At the HSE06 on r2SCAN geometries level, a Zn atom (bonded to 4 O; 3.62 Å from the defect) at interstitial H (charge -1; as a hydroxyl; nearest metals Zn at 2.4 Å, In at 2.6 Å, Ga at 2.6 Å, Ga at 2.6 Å and Zn at 2.7 Å) in amorphous In-Ga-Zn oxide (In:Ga:Zn = 1:3:6) (remark: such values missed their lab check; a learned potential made the glass; metals trap two of the electrons, and in HSE06 such forms are almost never as stable as charge +1) shows an electric quadrupole interaction constant C_Q(⁶⁷Zn) of -30.3 MHz.

At the r²SCAN level, a Zn atom (bonded to 4 O; 3.21 Å from the defect) at an O vacancy (charge 0; the missing O was bonded to 3 In and 1 Zn; nearest metals In at 2.2 Å, In at 2.3 Å, Zn at 2.4 Å, Zn at 3.2 Å and Zn at 3.2 Å) in amorphous phase of In-Ga-Zn-O with 2:1:3 cation stoichiometry (remark: such values missed their lab check; a learned potential made the glass; it may ionize in a larger cell; includes a lasting rearrangement of the glass; the sign means little, as η is near 1) shows an electric quadrupole interaction constant C_Q(⁶⁷Zn) of -12.8 MHz and a quadrupolar asymmetry parameter η_Q of 0.93.

At the HSE06 on r2SCAN geometries level, a Zn atom (bonded to 3 O at 1.90 to 1.94 Å) in amorphous oxide of Ga and Zn in the atomic ratio 1:1 (defect-free quenched configuration #5) (remark: such values missed their lab check; a learned potential made the glass) shows an electric quadrupole interaction constant C_Q(⁶⁷Zn) of 49.8 MHz.

According to HSE06 on r2SCAN geometries, a Zn atom (bonded to 4 O; 3.67 Å from the defect) at interstitial H (charge -1; as H on metal; nearest metals Zn at 1.8 Å, Zn at 1.8 Å, Zn at 2.6 Å, Zn at 2.8 Å and Zn at 2.8 Å) in amorphous oxide of Ga and Zn in the atomic ratio 1:5 (remark: such values missed their lab check; a learned potential made the glass; usually not the lowest form at this charge) has an electric quadrupole interaction constant C_Q(⁶⁷Zn) of -19.5 MHz.

According to HSE06 on r2SCAN geometries, a Zn atom (with a share of the trapped electrons; neighbours O at 2.00, 2.13 and 2.19 Å; nearest metal Ga at 2.70 Å; 1.56 Å from the defect) at an O vacancy (charge 0; the missing O was bonded to 1 Ga and 2 Zn; nearest metals Zn at 1.6 Å, Zn at 1.6 Å, Ga at 1.6 Å, Zn at 3.3 Å and Zn at 3.4 Å) in amorphous oxide of Ga and Zn in the atomic ratio 1:2 (remark: such values missed their lab check; a learned potential made the glass) has an electric quadrupole interaction constant C_Q(⁶⁷Zn) of -24.0 MHz and a quadrupolar asymmetry parameter η_Q of 0.17.

According to HSE06 on r2SCAN geometries, a Zn atom (neighbours O at 1.94, 1.99, 2.00 and 2.02 Å; nearest metal Zn at 3.04 Å; 2.17 Å from the defect) at an O vacancy (charge +2; the missing O was bonded to 2 Ga and 2 Zn; nearest metals Ga at 2.1 Å, Zn at 2.2 Å, Zn at 2.3 Å, Ga at 2.4 Å and In at 3.4 Å) in melt-quenched amorphous InGaZnO₄ (quench rate 3 K/ps) (remark: such values missed their lab check; a learned potential made the glass) has an electric quadrupole interaction constant C_Q(⁶⁷Zn) of 22.9 MHz and a quadrupolar asymmetry parameter η_Q of 0.26.

At the r²SCAN level, a Zn atom (bonded to 4 O at 1.96 to 2.01 Å) in amorphous oxide of In and Zn in the atomic ratio 1:5 (defect-free quenched configuration #5) (remark: such values missed their lab check; a learned potential made the glass; the sign means little, as η is near 1) shows an electric quadrupole interaction constant C_Q(⁶⁷Zn) of -11.7 MHz and a quadrupolar asymmetry parameter η_Q of 0.93.

According to HSE06 on r2SCAN geometries, a Zn atom (bonded to 4 O at 1.91 to 2.07 Å) in amorphous oxide of In and Zn in the atomic ratio 1:3 (defect-free quenched configuration #5) (remark: such values missed their lab check; a learned potential made the glass; the sign means little, as η is near 1) has an electric quadrupole interaction constant C_Q(⁶⁷Zn) of 13.5 MHz.

At the r²SCAN level, a Zn atom (bonded to 5 O; 3.91 Å from the defect) at interstitial H (charge -1; as H on metal; nearest metals Ga at 1.6 Å, Ga at 2.5 Å, Ga at 2.9 Å, Ga at 3.0 Å and Ga at 3.2 Å) in amorphous Ga-Zn oxide (Ga:Zn = 2:1) (remark: such values missed their lab check; a learned potential made the glass; usually not the lowest form at this charge) shows an electric quadrupole interaction constant C_Q(⁶⁷Zn) of 16.6 MHz and a quadrupolar asymmetry parameter η_Q of 0.52.

At the r²SCAN level, a Zn atom (with a share of the trapped electrons; neighbours O at 1.99, 2.03 and 2.18 Å; nearest metal In at 2.72 Å; 1.41 Å from the defect) at an O vacancy (charge 0; the missing O was bonded to 2 In and 2 Zn; nearest metals Zn at 1.4 Å, In at 1.8 Å, Zn at 2.3 Å, In at 3.1 Å and Zn at 3.2 Å) in amorphous phase of In-Ga-Zn-O with 1:3:2 cation stoichiometry (remark: such values missed their lab check; a learned potential made the glass; the sign means little, as η is near 1) shows an electric quadrupole interaction constant C_Q(⁶⁷Zn) of -14.7 MHz and a quadrupolar asymmetry parameter η_Q of 0.99.

According to r²SCAN, a Zn atom (bonded to 4 O; 2.91 Å from the defect) at an O vacancy with one H 3.9 Å away (charge -1; as H on metal; the missing O was bonded to 1 In and 3 Zn; the metals nearest to the vacant site are In at 1.7 Å, Zn at 1.8 Å, In at 2.4 Å, In at 2.5 Å and Zn at 3.2 Å) in amorphous oxide of In and Zn in the atomic ratio 1:2 (remark: such values missed their lab check; a learned potential made the glass; it may ionize in a larger cell; metals trap two of the electrons, and in HSE06 such forms are almost never as stable as charge +1; includes a lasting rearrangement of the glass) has an electric quadrupole interaction constant C_Q(⁶⁷Zn) of 18.5 MHz and a quadrupolar asymmetry parameter η_Q of 0.30.

According to r²SCAN, a Zn atom (bonded to 4 O at 1.91 to 1.98 Å) in amorphous oxide of In and Zn in the atomic ratio 2:1 (defect-free quenched configuration #6) (remark: such values missed their lab check; a learned potential made the glass) has an electric quadrupole interaction constant C_Q(⁶⁷Zn) of 22.1 MHz and a quadrupolar asymmetry parameter η_Q of 0.22.